Crystal; Space group; Case; Functional; Result
orthorhombic Cs2Pt3S2Se2; #42; (001)-plane biaxial strain: -2%; PBEsol; "longest distance from Pt to its first shell of neighbours 2.466 Å; strain normal to the (001) plane 2.494 %"
monoclinic PtNiGe; #6; -1% axial strain in the [001] direction; PBEsol; "longest distance from Pt to its first shell of neighbours 2.943 Å; mean transverse strain 0.449 %"
Pt3Cd4; C2/m; -1.5% biaxial strain in the (001) plane; PBE; "longest distance from Pt to its first shell of neighbours 2.866 Å; strain normal to the (001) plane 1.688 %"
orthorhombic PtSn4; #68; (001)-plane biaxial strain: +1%; r2SCAN; "longest distance from Pt to its first shell of neighbours 2.820 Å; strain normal to the (001) plane -0.758 %"
monoclinic NiPtCd2Al8; #10; (001)-plane biaxial strain: +1.5%; PBEsol; "longest distance from Pt to its first shell of neighbours 2.613 Å; strain normal to the (001) plane -1.428 %"
Y3Pt2Ga9; Immm; +1% biaxial strain in the (100) plane; PBE; "longest distance from Pt to its first shell of neighbours 2.642 Å; strain normal to the (100) plane -0.690 %"
monoclinic PdPtSi2; #11; -0.5% axial strain in the [010] direction; PBEsol; "longest distance from Pt to its first shell of neighbours 2.916 Å; mean transverse strain 0.193 %"
FePd2Pt; Pmmm; -0.8% uniaxial strain along [010]; PBEsol; "longest distance from Pt to its first shell of neighbours 2.736 Å; mean transverse strain 0.322 %"
PdPtGeSi; Pm; -2% biaxial strain in the (001) plane; PBEsol; "longest distance from Pt to its first shell of neighbours 2.940 Å; strain normal to the (001) plane 2.194 %"
monoclinic VPt2Se6; #12; (001)-plane biaxial strain: -4.5%; PBE+D3(BJ); "longest distance from Pt to its first shell of neighbours 2.529 Å; strain normal to the (001) plane 6.282 %"
orthorhombic FePt2Mn; #47; -2% axial strain in the [010] direction; PBEsol; "longest distance from Pt to its first shell of neighbours 2.772 Å; mean transverse strain 0.775 %"
FePt3Ni2; P2/m; -0.8% biaxial strain in the (001) plane; PBEsol; "longest distance from Pt to its first shell of neighbours 2.707 Å; strain normal to the (001) plane 0.617 %"
monoclinic ordered PtGe0.5Si0.5; #6; at 4 gigapascals; PBEsol; "longest distance from Pt to its first shell of neighbours 3.033 Å; change in volume -2.096 %"
orthorhombic PtCu5; #65; -; r2SCAN; longest distance from Pt to its first shell of neighbours 2.607 Å
orthorhombic IrPtO4; #47; (001)-plane biaxial strain: -1%; PBE; "longest distance from Pt to its first shell of neighbours 2.020 Å; strain normal to the (001) plane 0.577 %"
orthorhombic Ni4Pt2Si3; #38; +1% axial strain in the [010] direction; PBE; "longest distance from Pt to its first shell of neighbours 2.438 Å; mean transverse strain -0.458 %"
orthorhombic PtIr2Al6; #47; (001)-plane biaxial strain: +0.5%; PBEsol; "longest distance from Pt to its first shell of neighbours 2.819 Å; strain normal to the (001) plane -0.244 %"
monoclinic CoPtNi6Si8; #6; at 2.5 gigapascals; PBEsol; "longest distance from Pt to its first shell of neighbours 2.762 Å; change in volume -1.280 %"
orthorhombic Fe9Pt2Ge; #65; -1% axial strain in the [100] direction; PBE; "longest distance from Pt to its first shell of neighbours 2.653 Å; mean transverse strain 0.379 %"
orthorhombic HfPtSi2; #26; (010)-plane biaxial strain: -2.4%; r2SCAN; "longest distance from Pt to its first shell of neighbours 2.585 Å; strain normal to the (010) plane 2.366 %"
orthorhombic Fe2Co3Pt; #65; -; PBEsol; longest distance from Pt to its first shell of neighbours 2.857 Å
orthorhombic PtPdSnSi; #26; (010)-plane biaxial strain: -0.5%; PBEsol; "longest distance from Pt to its first shell of neighbours 2.953 Å; strain normal to the (010) plane 0.594 %"
orthorhombic PtNiSi2; #26; +2% axial strain in the [010] direction; PBE; "longest distance from Pt to its first shell of neighbours 2.861 Å; mean transverse strain -0.643 %"
Ti4Pt3NiSi8; Pm; +2% uniaxial strain along [001]; PBE; "longest distance from Pt to its first shell of neighbours 2.938 Å; mean transverse strain -0.703 %"